Computed values

## C9H9NO2 (No. 2)
r²SCAN+rVV10 results
average Bader charge of C: 0.30 e
average Bader charge of H: 0.11 e
average Bader charge of O: -1.21 e
average Bader charge of N: -1.30 e

## NbS4 (No. 15)
r²SCAN+rVV10 results
average Bader charge of Nb: 1.70 e
average Bader charge of S: -0.42 e

## Sr2RhIr2 (No. 71)
r2SCAN results
average Bader charge of Sr: 1.33 e
average Bader charge of Rh: -0.68 e
average Bader charge of Ir: -0.99 e

## CsHgI2F (No. 11)
r²SCAN+rVV10 results
average Bader charge of Cs: 0.86 e
average Bader charge of Hg: 0.70 e
average Bader charge of I: -0.40 e
average Bader charge of F: -0.75 e

## Mg2Zn4Ga3 (No. 2)
r2SCAN results
average Bader charge of Mg: 1.58 e
average Bader charge of Zn: -0.37 e
average Bader charge of Ga: -0.56 e

## RhRuF6 (No. 149)
r2SCAN results
average Bader charge of Rh: 1.66 e
average Bader charge of Ru: 1.90 e
average Bader charge of F: -0.59 e

## EuZnH4 (No. 62)
r2SCAN results
average Bader charge of Eu: 1.51 e
average Bader charge of Zn: 0.61 e
average Bader charge of H: -0.53 e

## MgZrInGa (Pmmm)
r2SCAN results
average Bader charge of Mg: 1.50 e
average Bader charge of Zr: 0.88 e
average Bader charge of In: -1.16 e
average Bader charge of Ga: -1.22 e